Computed values

crystal	space group	case	method	remark	result	lab value
Rh2O3(II)-type diiron trioxide	-	zinc atom occupying an iron lattice site, 1 of 16 replaced	DFT-r2SCAN	-	largest atomic spin magnetic moment 4.079 μB	-
BeZn3Te4	P-43m	-	PET-MAD-S 1.6 (machine-learned potential)	-	bulk modulus K 49 GPa	-
GaAlCu₂Y	Fmm2, #42	-	DFT (LDA)	-	calculated band-gap energy 0.00 eV	-
1T-platinum disulphide	-	niobium atom occupying a platinum lattice site, 1 of 9 replaced	r²SCAN+rVV10	-	calculated largest gap near EF 0.549 eV; calculated highest occupied to lowest unoccupied eigenvalue gap 0.046 eV	undoped PtS2 (P-3m1): band gap = 0.95 eV
alpha-quartz germanium(IV) oxide (101̄1) surface	-	10.3 Å thick	AM05	doubtful: it includes the strain energy of another functional's geometry	specific surface energy 1.19 J/m^2	-
Co₄Ca₂Ge₃P	P4mm, #99	nickel atom occupying a cobalt lattice site (next to 2 Ge and 2 P), 25% Ni doping	GAM	-	DOS near EF (about ±0.4 eV) 0.602 states/eV per atom; near-EF spin polarization -8.82 %; net spin magnetisation per cell 1.258 μB; largest atomic spin magnetic moment 1.003 μB	-
Ga₄AlN₃As₂	P1, #1	-	DFT (LDA)	doubtful: it includes the strain energy of another functional's geometry	E_form -0.52 eV atom⁻¹	-
Co₄MoNb (101̄0) surface	P3̄m1, #164	8.1 Å thick	DFT-PBEsol	doubtful	largest atomic spin magnetic moment 1.033 μB	-